Relaxed structures from a DFT study of these cases:
- N on Si's site with added H near the interface of nitrided SiO2 on 4H-SiC(11-20)
- N on Si's site near the interface of nitrided SiO2 on 4H-SiC(11-20)

They can include metastable forms and reference structures, such as a clean host or a free molecule. Learned potentials proposed many of the starting structures, and made any amorphous part.

A periodic cell (C68H5N13O60Si106, charge +2), relaxed in r2SCAN:
252
Lattice="10.6618 0 0 0 10.0772 0 0.2082 1.0451 27.3764" pbc="T T T"
Si 2.635 0.178 0.593
C 2.727 2.138 0.562
Si 0.952 2.889 0.63
Si 8.019 0.409 0.721
Si 9.951 5.394 0.674
Si 6.199 7.824 0.71
C 6.305 9.697 0.706
Si 6.27 2.862 0.779
Si 4.589 5.294 0.772
Si 0.934 7.851 0.77
N 7.855 2.159 0.915
N 6.212 4.614 0.903
N 0.876 4.651 0.856
N 4.626 7.045 0.913
N 10.009 7.143 0.908
N 1.006 9.613 0.858
C 0.044 2.136 2.136
C 8.935 4.676 2.127
C 3.619 9.667 2.133
Si 0.075 0.248 2.168
Si 5.377 0.272 2.199
C 5.35 2.155 2.25
Si 3.584 2.752 2.196
Si 8.915 2.786 2.172
C 3.583 4.65 2.222
Si 1.82 5.282 2.199
Si 7.166 5.293 2.196
C 1.873 7.162 2.227
C 7.204 7.181 2.164
Si 3.645 7.762 2.205
Si 8.979 7.808 2.181
C 8.963 9.709 2.162
Si 2.721 0.227 3.706
Si 8.071 0.257 3.731
C 2.696 2.126 3.731
Si 0.921 2.76 3.716
Si 9.823 5.291 3.72
Si 6.297 7.807 3.736
C 0.94 9.695 3.748
C 6.288 9.698 3.74
C 8.066 2.159 3.756
Si 6.274 2.775 3.759
C 0.935 4.653 3.753
C 6.285 4.669 3.767
Si 4.495 5.282 3.756
C 4.517 7.183 3.773
C 9.829 7.192 3.761
Si 0.956 7.802 3.752
Si 0.061 0.248 5.279
Si 5.395 0.247 5.273
C 0.053 2.141 5.282
C 5.384 2.142 5.297
Si 3.602 2.758 5.268
Si 8.942 2.77 5.283
C 3.605 4.648 5.295
C 8.94 4.659 5.281
Si 1.827 5.281 5.279
Si 7.166 5.291 5.287
C 1.84 7.178 5.298
C 7.174 7.185 5.3
Si 3.619 7.805 5.284
Si 8.948 7.809 5.287
C 3.616 9.693 5.274
C 8.946 9.697 5.287
C 2.719 2.14 6.828
C 8.051 2.145 6.837
Si 0.943 2.764 6.811
Si 6.275 2.768 6.818
C 0.943 4.652 6.831
C 6.276 4.659 6.839
Si 4.497 5.283 6.817
Si 9.833 5.288 6.81
C 4.502 7.18 6.837
C 9.832 7.182 6.84
Si 0.947 7.806 6.818
Si 6.278 7.808 6.826
C 0.949 9.693 6.838
C 6.28 9.693 6.835
Si 2.723 10.326 6.809
Si 8.058 10.328 6.815
Si 3.604 7.809 8.347
C 5.384 2.142 8.365
C 10.718 2.141 8.369
Si 3.605 2.762 8.358
Si 8.943 2.764 8.36
C 3.606 4.651 8.367
C 8.943 4.654 8.367
Si 1.829 5.284 8.353
Si 7.173 5.29 8.353
C 1.829 7.18 8.368
C 7.175 7.183 8.401
Si 8.949 7.81 8.362
C 3.61 9.696 8.373
C 8.949 9.694 8.371
Si 0.064 10.326 8.369
Si 5.387 10.324 8.356
C 2.715 2.142 9.924
C 8.047 2.142 9.919
Si 0.935 2.759 9.9
Si 6.269 2.764 9.88
C 0.942 4.652 9.909
C 6.276 4.664 9.902
Si 4.495 5.284 9.879
Si 9.83 5.281 9.889
C 4.508 7.178 9.887
C 9.818 7.177 9.929
Si 0.96 7.805 9.899
Si 6.256 7.807 9.904
C 0.949 9.691 9.944
C 6.286 9.687 9.926
Si 2.731 10.322 9.912
Si 8.061 10.324 9.89
C 5.375 2.164 11.412
C 3.625 4.675 11.436
Si 7.152 5.205 11.435
Si 1.839 5.277 11.426
C 1.885 7.186 11.426
Si 3.685 7.811 11.416
Si 5.412 10.361 11.425
C 10.712 2.136 11.455
Si 8.933 2.747 11.455
Si 3.592 2.772 11.453
C 8.935 4.655 11.452
Si 8.967 7.809 11.463
C 3.644 9.699 11.478
C 8.914 9.69 11.458
Si 10.72 10.314 11.485
C 7.086 7.198 11.581
C 6.318 7.342 12.811
N 6.301 9.953 12.924
C 8.039 2.141 13.038
Si 0.908 2.725 13.018
Si 6.256 2.722 12.962
C 0.95 4.636 12.99
C 6.268 4.591 12.999
Si 4.505 5.242 12.982
Si 9.865 5.274 12.959
C 4.829 7.184 12.954
C 9.912 7.168 12.98
Si 1.061 7.812 12.977
Si 2.726 10.344 13.012
Si 8.039 10.339 12.984
C 2.686 2.152 13.052
C 0.962 9.686 13.097
N 7.125 7.175 14.059
N 2.185 7.116 14.171
N 10.588 2.012 14.337
N 5.252 2.157 14.284
N 3.521 4.641 14.314
N 8.975 9.606 14.317
Si 5.401 10.486 14.343
Si 7.226 5.209 14.435
Si 1.912 5.404 14.409
Si 3.76 7.823 14.443
Si 8.951 7.882 14.366
C 3.735 9.678 14.434
Si 9.005 2.749 14.54
Si 3.66 2.878 14.488
C 8.994 4.665 14.536
Si 10.607 10.341 14.578
H 6.541 7.488 14.845
H 3.273 9.983 15.386
O 6.401 10.006 15.507
O 0.873 5.328 15.691
O 9.393 7.12 15.732
H 8.41 2.275 15.807
O 6.449 5.071 15.811
O 4.399 7.336 15.847
Si 9.919 5.54 15.927
O 3.143 2.54 15.998
O 0.42 9.866 16.075
O 4.155 4.698 17.117
Si 6.43 10.029 17.118
Si 5.727 5.079 17.267
Si 3.334 3.332 17.431
O 9.502 5.077 17.399
Si 4.67 7.63 17.436
O 6.407 1.461 17.622
O 5.159 9.158 17.591
O 7.799 9.355 17.566
Si 0.532 9.984 17.726
O 5.844 6.584 17.826
O 0.375 1.466 18.074
O 1.891 3.587 18.07
O 6.434 3.995 18.203
O 3.376 7.368 18.343
O 1.968 9.486 18.267
O 4.239 2.509 18.491
O 10.089 9.133 18.556
Si 5.853 2.553 18.666
Si 0.923 2.665 19.003
Si 9.844 5.026 18.996
Si 8.536 9.271 19.01
O 0.411 6.042 19.291
Si 2.743 8.51 19.318
O 10.287 3.532 19.405
O 7.876 8.008 19.759
O 8.587 5.49 19.903
O 8.283 10.58 19.927
O 3.991 9.23 20.034
O 6.339 2.289 20.153
O 1.782 2.153 20.258
O 1.78 7.895 20.455
Si 0.646 6.785 20.725
Si 8.414 6.868 20.77
Si 7.221 1.189 20.957
O 9.888 7.415 21.2
O 6.154 10.134 21.431
Si 4.57 9.754 21.455
O 3.739 1.021 21.742
Si 2.346 1.82 21.731
O 1.022 5.707 21.871
O 7.451 6.64 22.03
O 8.051 1.966 22.103
O 1.185 0.952 22.461
O 4.303 8.591 22.539
O 2.668 3.143 22.608
O 9.687 4.107 22.624
O 7.006 4.225 22.92
Si 8.327 3.28 23.029
Si 0.182 5.147 23.15
Si 6.834 5.797 23.293
O 5.299 6.307 23.554
Si 4.94 7.884 23.846
O 10.178 6.357 23.96
O 6.394 8.533 24.059
Si 1.025 10.838 24.062
Si 2.33 3.385 24.176
O 1.222 4.542 24.216
O 10.136 10.723 24.428
O 1.91 9.583 24.524
O 8.583 2.789 24.557
O 7.691 5.981 24.664
O 1.655 2.057 24.804
O 8.891 8.258 25.043
O 7.563 10.525 25.021
O 3.61 3.743 25.08
Si 9.1 6.658 25.107
O 4.011 8.223 25.14
Si 8.898 1.337 25.188
Si 7.437 8.935 25.198
Si 2.852 9.173 25.769
Si 4.048 3.998 26.609
O 9.541 6.128 26.576
O 6.918 8.4 26.63
O 3.394 10.493 26.618
O 9.176 1.329 26.778
O 5.6 3.479 26.832
H 0.411 3.621 26.777
O 4.114 5.626 26.844
O 1.892 8.371 26.802
H 5.972 11.088 27.192

A periodic cell (C68H5N13O60Si106), relaxed in r2SCAN:
252
Lattice="10.6618 0 0 0 10.0772 0 0.2082 1.0451 27.3764" pbc="T T T"
Si 2.636 0.171 0.608
C 2.724 2.131 0.568
Si 0.948 2.882 0.643
Si 8.017 0.402 0.735
Si 9.95 5.388 0.685
Si 6.198 7.816 0.723
C 6.304 9.689 0.713
Si 6.267 2.853 0.79
Si 4.588 5.287 0.785
Si 0.935 7.842 0.781
N 7.853 2.152 0.915
N 0.875 4.645 0.857
N 6.212 4.607 0.904
N 4.624 7.039 0.914
N 10.009 7.137 0.907
N 1.006 9.606 0.859
C 0.042 2.128 2.139
C 8.934 4.668 2.128
C 3.619 9.659 2.137
Si 0.076 0.239 2.181
Si 5.377 0.263 2.214
Si 3.583 2.745 2.21
Si 8.912 2.778 2.184
C 3.582 4.642 2.226
Si 1.818 5.273 2.21
Si 7.164 5.284 2.207
C 1.874 7.154 2.229
C 7.204 7.172 2.165
Si 3.646 7.753 2.219
Si 8.979 7.799 2.192
C 8.963 9.701 2.165
C 5.348 2.146 2.252
Si 2.721 0.218 3.723
Si 8.07 0.248 3.747
C 2.695 2.117 3.734
Si 0.919 2.752 3.731
Si 9.822 5.283 3.734
C 6.287 9.69 3.744
C 8.065 2.151 3.758
Si 6.272 2.767 3.772
C 0.935 4.645 3.755
C 6.285 4.661 3.767
Si 4.494 5.274 3.77
C 4.517 7.175 3.777
C 9.829 7.184 3.762
Si 0.957 7.794 3.766
Si 6.298 7.798 3.751
C 0.939 9.687 3.751
Si 0.061 0.239 5.296
Si 5.396 0.237 5.292
C 0.051 2.133 5.283
C 5.382 2.132 5.296
Si 3.601 2.749 5.283
Si 8.939 2.761 5.297
C 3.605 4.64 5.296
C 8.94 4.651 5.28
Si 1.827 5.272 5.293
Si 7.164 5.282 5.301
C 1.841 7.17 5.3
C 7.174 7.177 5.299
Si 3.621 7.795 5.304
Si 8.949 7.799 5.302
C 3.615 9.684 5.277
C 8.945 9.688 5.291
C 2.717 2.131 6.827
C 8.049 2.136 6.835
Si 0.942 2.756 6.824
Si 6.271 2.759 6.831
C 0.942 4.645 6.83
C 6.276 4.649 6.834
Si 4.498 5.275 6.833
Si 9.83 5.28 6.825
C 4.504 7.171 6.841
C 9.834 7.175 6.839
Si 0.949 7.796 6.836
Si 6.28 7.796 6.847
C 0.947 9.684 6.84
C 6.279 9.684 6.838
Si 2.723 10.314 6.828
Si 8.056 10.319 6.834
C 5.381 2.128 8.356
C 10.715 2.132 8.366
Si 3.607 2.756 8.37
Si 8.939 2.758 8.373
C 3.607 4.646 8.365
C 8.941 4.646 8.363
Si 1.831 5.277 8.366
Si 7.166 5.283 8.371
C 1.834 7.172 8.369
C 7.172 7.174 8.392
Si 3.616 7.795 8.379
Si 8.943 7.796 8.381
C 3.608 9.683 8.373
C 8.947 9.685 8.377
Si 5.385 10.315 8.378
Si 10.723 10.317 8.385
C 2.712 2.128 9.914
C 8.046 2.133 9.915
Si 0.941 2.754 9.903
Si 6.261 2.768 9.884
C 0.942 4.644 9.901
C 6.272 4.639 9.887
Si 4.504 5.279 9.896
Si 9.826 5.275 9.903
C 4.519 7.176 9.903
C 9.827 7.169 9.919
Si 0.961 7.792 9.913
C 0.948 9.681 9.945
C 6.277 9.69 9.93
Si 2.735 10.312 9.925
Si 8.051 10.315 9.907
Si 6.294 7.796 9.95
C 10.719 2.124 11.446
C 5.367 2.177 11.403
Si 3.594 2.779 11.442
C 8.941 4.63 11.441
C 3.616 4.654 11.425
Si 1.848 5.276 11.425
Si 7.154 5.251 11.428
C 1.889 7.182 11.423
Si 8.908 7.789 11.437
Si 5.396 10.378 11.424
Si 8.941 2.758 11.453
C 7.098 7.141 11.544
Si 3.709 7.797 11.475
C 3.64 9.7 11.477
C 8.921 9.689 11.477
Si 10.715 10.313 11.489
C 6.353 7.377 12.849
Si 9.851 5.273 12.947
N 6.284 10.081 12.92
Si 7.99 10.38 12.919
C 2.683 2.148 13.043
C 8.045 2.161 13.028
Si 0.916 2.737 12.999
Si 6.249 2.762 12.96
C 0.946 4.64 12.979
C 6.263 4.606 12.983
Si 4.505 5.278 12.976
C 4.822 7.155 12.967
C 9.906 7.177 12.956
Si 1.045 7.787 12.973
Si 2.736 10.341 13.015
C 0.957 9.672 13.096
N 7.205 7.075 14.051
N 2.155 7.118 14.176
N 10.602 2.011 14.328
N 5.236 2.198 14.289
N 3.504 4.631 14.316
Si 8.809 7.707 14.33
Si 5.391 10.534 14.331
Si 7.2 5.334 14.406
Si 1.917 5.405 14.399
Si 3.77 7.816 14.388
N 8.917 9.589 14.366
C 3.746 9.691 14.448
Si 9.012 2.778 14.512
Si 3.648 2.896 14.476
C 8.992 4.654 14.528
Si 10.663 10.36 14.551
H 8.392 9.855 15.208
H 3.28 10 15.394
O 6.425 10.12 15.518
O 0.892 5.28 15.698
O 9.441 7.093 15.718
H 8.44 2.236 15.772
O 6.466 4.931 15.796
Si 9.933 5.51 15.891
O 4.274 7.319 15.856
O 3.129 2.53 16.001
O 0.375 9.891 16.083
O 4.154 4.697 17.126
Si 6.396 10.042 17.119
Si 5.741 5.058 17.212
Si 3.326 3.338 17.41
O 9.528 5.058 17.392
Si 4.664 7.599 17.387
O 7.799 9.392 17.545
O 5.154 9.134 17.572
O 6.383 1.44 17.714
Si 0.529 9.986 17.72
O 5.856 6.571 17.767
O 0.389 1.46 18.107
O 1.89 3.599 18.079
O 6.405 4.008 18.241
O 1.96 9.456 18.247
O 3.428 7.356 18.398
O 4.207 2.518 18.508
O 10.08 9.152 18.567
Si 5.817 2.577 18.694
Si 0.935 2.678 19.007
Si 9.859 5.029 18.971
Si 8.523 9.294 18.991
O 0.423 6.049 19.291
Si 2.757 8.51 19.306
O 10.303 3.544 19.431
O 7.873 8.029 19.752
O 8.606 5.503 19.891
O 8.259 10.597 19.924
O 3.965 9.294 20.037
O 6.301 2.319 20.195
O 1.792 2.165 20.272
O 1.791 7.907 20.46
Si 0.652 6.799 20.714
Si 8.422 6.881 20.745
Si 7.203 1.21 20.952
O 9.892 7.428 21.192
O 6.147 10.149 21.446
Si 4.562 9.775 21.457
Si 2.344 1.834 21.742
O 3.737 1.036 21.8
O 1.023 5.728 21.876
O 7.462 6.65 22.015
O 8.052 1.975 22.102
O 1.177 0.97 22.471
O 4.304 8.592 22.527
O 2.656 3.161 22.621
O 9.691 4.117 22.638
O 7.012 4.236 22.917
Si 8.329 3.286 23.027
Si 0.184 5.167 23.151
Si 6.844 5.812 23.278
O 5.306 6.317 23.541
Si 4.938 7.892 23.837
O 10.178 6.376 23.962
O 6.39 8.541 24.06
Si 1.018 10.851 24.07
Si 2.321 3.399 24.189
O 1.221 4.565 24.224
O 10.128 10.73 24.431
O 1.905 9.598 24.53
O 8.576 2.793 24.558
O 7.694 5.994 24.654
O 1.637 2.074 24.813
O 8.885 8.268 25.048
O 7.555 10.531 25.017
O 3.604 3.746 25.09
Si 9.101 6.669 25.112
O 4.001 8.227 25.127
Si 8.889 1.342 25.194
Si 7.428 8.942 25.204
Si 2.847 9.177 25.775
Si 4.045 3.993 26.625
O 9.541 6.131 26.575
O 6.907 8.403 26.629
O 3.393 10.494 26.618
O 9.167 1.325 26.78
O 5.598 3.475 26.835
H 0.414 3.617 26.784
O 4.114 5.622 26.849
O 1.887 8.37 26.799
H 5.97 11.082 27.201

A periodic cell (C68H5N13O60Si106, charge +1, net moment 1 μB), relaxed in r2SCAN:
252
Lattice="10.6618 0 0 0 10.0772 0 0.2082 1.0451 27.3764" pbc="T T T"
Si 2.634 0.173 0.601
C 2.724 2.133 0.566
Si 0.948 2.883 0.637
Si 8.016 0.403 0.729
Si 9.949 5.389 0.679
Si 6.196 7.818 0.716
C 6.303 9.691 0.71
Si 6.267 2.855 0.785
Si 4.587 5.288 0.779
Si 0.933 7.844 0.775
N 7.852 2.153 0.915
N 0.874 4.645 0.856
N 6.21 4.608 0.903
N 4.623 7.04 0.914
N 10.008 7.138 0.907
N 1.004 9.607 0.858
C 0.041 2.13 2.138
C 8.933 4.67 2.127
C 3.618 9.661 2.135
Si 0.074 0.241 2.175
Si 5.375 0.265 2.207
Si 3.582 2.746 2.204
Si 8.912 2.779 2.178
C 3.581 4.643 2.224
Si 1.818 5.275 2.204
Si 7.164 5.286 2.201
C 1.872 7.155 2.227
C 7.202 7.174 2.164
Si 3.644 7.755 2.212
Si 8.978 7.801 2.186
C 8.961 9.702 2.164
C 5.347 2.148 2.252
Si 2.719 0.22 3.715
Si 8.069 0.25 3.738
C 2.694 2.119 3.734
Si 0.918 2.753 3.724
Si 9.82 5.285 3.727
Si 6.296 7.799 3.743
C 0.938 9.688 3.749
C 6.286 9.692 3.742
C 8.064 2.152 3.757
Si 6.271 2.768 3.767
C 0.933 4.646 3.754
C 6.284 4.662 3.767
Si 4.493 5.275 3.763
C 4.515 7.176 3.774
C 9.828 7.185 3.76
Si 0.955 7.795 3.758
Si 0.06 0.241 5.287
Si 5.394 0.239 5.282
C 0.05 2.134 5.284
C 5.381 2.135 5.299
Si 3.6 2.751 5.277
Si 8.939 2.763 5.29
C 3.603 4.641 5.296
C 8.938 4.652 5.28
Si 1.825 5.274 5.286
Si 7.163 5.284 5.294
C 1.839 7.171 5.298
C 7.172 7.179 5.298
Si 3.619 7.797 5.294
Si 8.947 7.801 5.293
C 3.614 9.686 5.276
C 8.944 9.69 5.287
C 2.716 2.132 6.83
C 8.048 2.138 6.837
Si 0.94 2.758 6.819
Si 6.272 2.761 6.827
C 0.941 4.645 6.831
C 6.274 4.652 6.836
Si 4.496 5.277 6.826
Si 9.83 5.281 6.817
C 4.502 7.173 6.839
C 9.832 7.175 6.837
Si 0.947 7.797 6.826
Si 6.279 7.798 6.837
C 0.947 9.686 6.838
C 6.278 9.686 6.835
Si 2.721 10.316 6.818
Si 8.056 10.32 6.823
C 5.38 2.131 8.367
C 10.715 2.133 8.369
Si 3.604 2.757 8.365
Si 8.939 2.76 8.366
C 3.606 4.645 8.367
C 8.941 4.648 8.364
Si 1.829 5.278 8.36
Si 7.168 5.283 8.362
C 1.832 7.173 8.366
C 7.173 7.177 8.395
Si 3.61 7.797 8.365
Si 8.947 7.799 8.369
C 3.608 9.686 8.373
C 8.946 9.687 8.369
Si 5.386 10.315 8.364
Si 10.723 10.317 8.376
C 2.712 2.13 9.923
C 8.045 2.136 9.919
Si 0.936 2.754 9.903
Si 6.268 2.768 9.882
C 0.941 4.645 9.905
C 6.274 4.645 9.894
Si 4.5 5.279 9.889
Si 9.826 5.276 9.897
C 4.514 7.173 9.897
C 9.823 7.172 9.92
Si 0.959 7.793 9.904
Si 6.277 7.796 9.935
C 0.947 9.681 9.942
C 6.28 9.688 9.922
Si 2.728 10.31 9.917
Si 8.057 10.318 9.896
C 5.36 2.163 11.424
Si 3.586 2.779 11.446
C 8.938 4.637 11.444
C 3.615 4.658 11.434
Si 1.836 5.274 11.429
Si 7.16 5.251 11.424
C 1.887 7.18 11.423
Si 5.404 10.358 11.418
C 10.721 2.124 11.453
Si 8.944 2.754 11.452
C 7.104 7.157 11.543
Si 3.7 7.791 11.452
Si 8.938 7.793 11.458
C 3.641 9.694 11.477
C 8.912 9.689 11.453
Si 10.713 10.304 11.485
Si 6.303 2.775 12.901
C 6.361 7.347 12.874
N 6.295 10.017 12.91
C 8.049 2.145 13.033
Si 0.896 2.721 13.022
C 0.941 4.629 12.988
C 6.267 4.607 12.99
Si 4.504 5.266 12.975
Si 9.848 5.283 12.958
C 4.808 7.148 12.976
C 9.908 7.171 12.971
Si 1.032 7.798 12.969
Si 2.717 10.325 13.009
Si 8.043 10.336 12.981
C 2.695 2.138 13.059
C 0.955 9.678 13.093
N 7.205 7.08 14.057
N 2.155 7.12 14.165
N 10.578 1.996 14.335
N 5.278 2.201 14.35
N 3.494 4.643 14.319
N 8.945 9.582 14.306
Si 5.407 10.393 14.316
Si 7.215 5.34 14.424
Si 1.888 5.418 14.404
Si 3.757 7.793 14.416
Si 8.824 7.817 14.351
C 3.735 9.668 14.434
Si 9.007 2.777 14.534
Si 3.573 2.921 14.489
C 8.987 4.665 14.535
Si 10.566 10.31 14.562
H 5.786 2.484 15.196
H 3.287 9.986 15.386
O 6.412 10.122 15.521
O 0.876 5.309 15.701
O 9.414 7.116 15.721
H 8.393 2.276 15.787
O 6.433 4.883 15.777
Si 9.913 5.545 15.904
O 4.272 7.32 15.874
O 3.184 2.533 16.025
O 0.399 9.863 16.071
O 4.158 4.705 17.139
Si 6.421 10.048 17.125
Si 5.748 5.066 17.226
O 9.512 5.076 17.395
Si 4.682 7.612 17.407
Si 3.333 3.352 17.454
O 6.353 1.485 17.635
O 5.165 9.147 17.567
O 7.8 9.411 17.586
O 5.89 6.584 17.738
Si 0.534 9.958 17.708
O 0.401 1.437 18.094
O 1.879 3.587 18.07
O 6.417 4.016 18.243
O 1.968 9.426 18.234
O 3.458 7.346 18.417
O 4.219 2.538 18.543
O 10.091 9.128 18.569
Si 5.835 2.579 18.699
Si 0.922 2.657 19.003
Si 9.853 5.022 18.979
Si 8.542 9.282 19.017
O 0.426 6.027 19.298
Si 2.761 8.501 19.316
O 10.284 3.523 19.403
O 7.877 8.014 19.759
O 8.602 5.49 19.901
O 3.966 9.296 20.037
O 8.294 10.58 19.957
O 6.343 2.296 20.177
O 1.788 2.164 20.267
O 1.795 7.891 20.46
Si 0.656 6.783 20.721
Si 8.424 6.869 20.759
Si 7.225 1.192 20.971
O 9.897 7.417 21.194
O 6.15 10.143 21.445
Si 4.562 9.777 21.461
Si 2.344 1.834 21.74
O 3.743 1.044 21.788
O 1.026 5.714 21.882
O 7.463 6.643 22.024
O 8.052 1.968 22.123
O 1.181 0.963 22.465
O 4.299 8.596 22.53
O 2.65 3.163 22.617
O 9.69 4.112 22.64
O 7.009 4.232 22.924
Si 8.328 3.286 23.041
Si 0.183 5.159 23.158
Si 6.839 5.807 23.286
O 5.302 6.316 23.543
Si 4.937 7.892 23.837
O 10.175 6.371 23.962
O 6.389 8.542 24.057
Si 1.018 10.846 24.066
Si 2.32 3.395 24.187
O 1.217 4.558 24.233
O 10.128 10.731 24.427
O 1.902 9.591 24.528
O 8.579 2.797 24.571
O 7.689 5.992 24.662
O 1.643 2.066 24.81
O 8.885 8.267 25.046
O 7.556 10.531 25.02
O 3.606 3.743 25.086
Si 9.098 6.667 25.111
O 4.003 8.226 25.13
Si 8.892 1.341 25.194
Si 7.429 8.941 25.2
Si 2.847 9.175 25.77
Si 4.045 3.994 26.618
O 9.539 6.13 26.575
O 6.908 8.402 26.627
O 3.392 10.492 26.617
O 9.172 1.321 26.782
O 5.597 3.474 26.835
H 0.409 3.616 26.782
O 4.113 5.622 26.847
O 1.888 8.369 26.8
H 5.969 11.084 27.197
